H interstitial in amorphous In$_2$O$_3$, 180-atom sample no. 5 by r2SCAN + transition-state theory (remark: a learned potential made the glass; not checked against measurements) => ratio of the proton's diffusivity to the deuteron's (at 100 °C) 2.3, ratio of the proton's diffusivity to the deuteron's (at 200 °C) 1.9, ratio of the proton's diffusivity to the deuteron's (at 300 °C) 1.7, ratio of the proton's diffusivity to the deuteron's (at 400 °C) 1.6
H interstitial in amorphous In-Ga-O (In:Ga = 1:1), 180-atom sample no. 1 by r2SCAN + transition-state theory (remark: a learned potential made the glass; not checked against measurements) => ratio of the proton's diffusivity to the deuteron's (at 100 °C) 2.9, ratio of the proton's diffusivity to the deuteron's (at 200 °C) 1.9, ratio of the proton's diffusivity to the deuteron's (at 300 °C) 1.5, ratio of the proton's diffusivity to the deuteron's (at 400 °C) 1.4
amorphous indium gallium zinc oxide (In:Ga:Zn = 4:2:3 in atomic ratio) with interstitial hydrogen, 168-atom sample no. 2 by r2SCAN + transition-state theory (remark: a learned potential made the glass; not checked against measurements) => ratio of the proton's diffusivity to the deuteron's (at 100 °C) 1.7, ratio of the proton's diffusivity to the deuteron's (at 200 °C) 1.7, ratio of the proton's diffusivity to the deuteron's (at 300 °C) 1.7, ratio of the proton's diffusivity to the deuteron's (at 400 °C) 1.6
interstitial H in amorphous In-Zn oxide (In:Zn = 5:1), 174-atom sample no. 4 by r2SCAN + transition-state theory (remark: a learned potential made the glass; not checked against measurements) => ratio of the proton's diffusivity to the deuteron's (at 100 °C) 3.1, ratio of the proton's diffusivity to the deuteron's (at 200 °C) 2.4, ratio of the proton's diffusivity to the deuteron's (at 300 °C) 2.1, ratio of the proton's diffusivity to the deuteron's (at 400 °C) 1.9
interstitial H in amorphous InGaZnO4 (cooled at 270 K/ps), 168-atom sample no. 8 by r2SCAN + transition-state theory (remark: a learned potential made the glass; not checked against measurements) => ratio of the proton's diffusivity to the deuteron's (at 100 °C) 1.6, ratio of the proton's diffusivity to the deuteron's (at 200 °C) 1.6, ratio of the proton's diffusivity to the deuteron's (at 300 °C) 1.5, ratio of the proton's diffusivity to the deuteron's (at 400 °C) 1.5
H interstitial in amorphous Ga-Zn-O (Ga:Zn = 2:1), 168-atom sample no. 8 by r2SCAN + transition-state theory (remark: a learned potential made the glass; not checked against measurements) => ratio of the proton's diffusivity to the deuteron's (at 100 °C) 2.7, ratio of the proton's diffusivity to the deuteron's (at 200 °C) 1.9, ratio of the proton's diffusivity to the deuteron's (at 300 °C) 1.6, ratio of the proton's diffusivity to the deuteron's (at 400 °C) 1.5
H interstitial in amorphous In-Zn-O (In:Zn = 1:2), 156-atom sample no. 3 by r2SCAN + transition-state theory (remark: a learned potential made the glass; not checked against measurements) => ratio of the proton's diffusivity to the deuteron's (at 100 °C) 2.3, ratio of the proton's diffusivity to the deuteron's (at 200 °C) 1.9, ratio of the proton's diffusivity to the deuteron's (at 300 °C) 1.7, ratio of the proton's diffusivity to the deuteron's (at 400 °C) 1.6